Crystal	System	Functional	Remark	Result
Sn-doped InGaZnO₄ (R3m, 4% of Ga sites, 4.9×10²⁰ cm⁻³)	crystal with Ga and Zn in separate layers, periodic array of neutral dopants, at the undoped r2SCAN lattice, no spin-orbit coupling	TASK on r²SCAN geometries	not checked against measurements	ratio of free-electron concentration to dopant concentration 1
Si-doped InGaZnO₄ (R3m, 6.25% of Ga sites, 7.7×10²⁰ cm⁻³)	crystal with Ga and Zn in separate layers, periodic array of neutral dopants, at the undoped r2SCAN lattice, no spin-orbit coupling	TASK on r²SCAN geometries	not checked against measurements	ratio of free-electron concentration to dopant concentration 1
arsenic-doped SnO₂ (space group P42/mnm) with 4.17% of the tin substituted (1.1×10²¹ dopant atoms/cm³)	periodic array of neutral dopants, at the undoped r2SCAN lattice, no spin-orbit coupling	TASK on r²SCAN geometries	not checked against measurements	ratio of free-electron concentration to dopant concentration 1
H-doped ZnO (P63mc, 6.25% of O sites substituted, 2.6×10²¹ cm⁻³)	periodic array of neutral dopants, at the undoped r2SCAN lattice, site symmetry 3m, no spin-orbit coupling	DFT (r2SCAN)	not checked against measurements; another form is close in energy, and other methods may prefer it	ratio of free-electron concentration to dopant concentration 1
Sc-doped ZnO (P63mc, 2.78% of Zn sites substituted, 1.2×10²¹ cm⁻³)	periodic array of neutral dopants, at the undoped r2SCAN lattice, no spin-orbit coupling	LAK on r²SCAN geometries	not checked against measurements	ratio of free-electron concentration to dopant concentration 1
Bi-substituted SiGe (F-43m, 3.12% Bi occupancy on the Ge site, 7.3×10²⁰ cm⁻³)	ordered alloy, periodic array of neutral dopants, at the undoped r2SCAN lattice, no spin-orbit coupling	DFT (r2SCAN)	not checked against measurements	ratio of free-electron concentration to dopant concentration 1
2H-MoSe2 (P63/mmc) with Br on 1.56% of the Se sites (5.0×10²⁰ cm⁻³)	bulk layered crystal, periodic array of neutral dopants, at the undoped r2SCAN+rVV10 lattice, no spin-orbit coupling	r²SCAN on r²SCAN+rVV10 geometries	not checked against measurements; one dopant per cell can't show mixed charge states	ratio of free-electron concentration to dopant concentration 1
ZnO (P63mc) with Br on 6.25% of the O sites (2.6×10²¹ cm⁻³)	periodic array of neutral dopants, at the undoped r2SCAN lattice, no spin-orbit coupling	TASK on r²SCAN geometries	not checked against measurements	ratio of free-electron concentration to dopant concentration 1
3C-SiC (F-43m) with N on 6.25% of the C sites (3.0×10²¹ cm⁻³)	periodic array of neutral dopants, at the undoped r2SCAN lattice, no spin-orbit coupling	DFT (r2SCAN)	not checked against measurements	ratio of free-electron concentration to dopant concentration 1
4H-SiC (P63mc) with Sb on 2.08% of the C sites (1.0×10²¹ cm⁻³)	periodic array of neutral dopants, site beside 4 Si (hexagonal), at the undoped r2SCAN lattice, site symmetry 3m, no spin-orbit coupling	DFT (r2SCAN)	not checked against measurements; another form is close in energy, and other methods may prefer it	ratio of free-electron concentration to dopant concentration 1
Br-doped ZnO (P63mc, 2.78% of O sites substituted, 1.2×10²¹ cm⁻³)	periodic array of neutral dopants, at the undoped r2SCAN lattice, no spin-orbit coupling	HSE06 on r²SCAN geometries	not checked against measurements	ratio of free-electron concentration to dopant concentration 1; theoretical E_g (undoped host) 2.514 eV
Sb-doped SnO₂ (P42/mnm, 3.12% of Sn sites substituted, 8.6×10²⁰ cm⁻³)	periodic array of neutral dopants, at the undoped r2SCAN lattice, no spin-orbit coupling	LAK on r²SCAN geometries	not checked against measurements	ratio of free-electron concentration to dopant concentration 1
heavily Sb-doped Si₃Ge (P-4m2) with 0.694% substitution on the Si sublattice (2.5×10²⁰ cm⁻³)	ordered alloy, periodic array of neutral dopants, site beside 2 Si and 2 Ge, at the undoped r2SCAN lattice, site symmetry mm2, no spin-orbit coupling	LAK on r²SCAN geometries	not checked against measurements; another form is close in energy, and other methods may prefer it	ratio of free-electron concentration to dopant concentration 1
Bi-substituted SiGe (F-43m, 3.7% Bi occupancy on the Si site, 8.7×10²⁰ cm⁻³)	ordered alloy, periodic array of neutral dopants, at the undoped r2SCAN lattice, no spin-orbit coupling	DFT (r2SCAN)	not checked against measurements	ratio of free-electron concentration to dopant concentration 1
GaN (space group P63mc) with 2.08% O occupancy of the N sites (9.2×10²⁰ O atoms per cm³)	periodic array of neutral dopants, at the undoped r2SCAN lattice, no spin-orbit coupling	DFT (r2SCAN)	not checked against measurements	ratio of free-electron concentration to dopant concentration 1
Sb-doped Si (Fd-3m, 3.12 at.% substitutional Sb, 1.5×10²¹ cm⁻³)	periodic array of neutral dopants, at the undoped r2SCAN lattice, no spin-orbit coupling	HSE06 on r²SCAN geometries	not checked against measurements	ratio of free-electron concentration to dopant concentration 1; theoretical E_g (undoped host) 1.142 eV
InP (F-43m) with Sn on 6.25% of the In sites (1.2×10²¹ cm⁻³)	periodic array of neutral dopants, at the undoped r2SCAN+rVV10 lattice, no spin-orbit coupling	HSE06 on r²SCAN geometries	not checked against measurements; one dopant per cell can't show mixed charge states	ratio of free-electron concentration to dopant concentration 1
SiGe (F-43m) with Bi on 0.926% of the Ge sites (2.2×10²⁰ cm⁻³)	ordered alloy, periodic array of neutral dopants, at the undoped r2SCAN lattice, no spin-orbit coupling	DFT (r2SCAN)	not checked against measurements	ratio of free-electron concentration to dopant concentration 1
tantalum-doped SnO₂ (space group P42/mnm) with 6.25% of the tin substituted (1.7×10²¹ dopant atoms/cm³)	periodic array of neutral dopants, at the undoped r2SCAN lattice, no spin-orbit coupling	LAK on r²SCAN geometries	not checked against measurements; one dopant per cell can't show mixed charge states; dopant states pin the Fermi level, so the carrier count is an estimate	ratio of free-electron concentration to dopant concentration 0.77
InGaZnO₄ in the R3m structure with 25% W occupancy of the In positions (dopant density 3.1×10²¹ cm⁻³)	crystal with Ga and Zn in separate layers, periodic array of neutral dopants, at the undoped r2SCAN lattice, no spin-orbit coupling	DFT (r2SCAN)	not checked against measurements; one dopant per cell can't show mixed charge states; dopant states pin the Fermi level, so the carrier count is an estimate	ratio of free-electron concentration to dopant concentration 0.21
InAs (F-43m) with Sn on 3.7% of the In sites (6.6×10²⁰ cm⁻³)	periodic array of neutral dopants, at the undoped r2SCAN+rVV10 lattice, no spin-orbit coupling	TASK on r²SCAN geometries	not checked against measurements	ratio of free-electron concentration to dopant concentration 1
SnO2 (P42/mnm) with P on 4.17% of the Sn sites (1.1×10²¹ cm⁻³)	periodic array of neutral dopants, at the undoped r2SCAN lattice, no spin-orbit coupling	TASK on r²SCAN geometries	not checked against measurements	ratio of free-electron concentration to dopant concentration 1
Sb-substituted SiGe (F-43m, 3.12% Sb occupancy on the Si site, 7.3×10²⁰ cm⁻³)	ordered alloy, periodic array of neutral dopants, at the undoped r2SCAN lattice, no spin-orbit coupling	TASK on r²SCAN geometries	not checked against measurements	ratio of free-electron concentration to dopant concentration 1
InGaZnO₄ in the R3m structure with 11.1% Zr occupancy of the In positions (dopant density 1.4×10²¹ cm⁻³)	crystal with Ga and Zn in separate layers, periodic array of neutral dopants, at the undoped r2SCAN lattice, no spin-orbit coupling	DFT (r2SCAN)	not checked against measurements	ratio of free-electron concentration to dopant concentration 1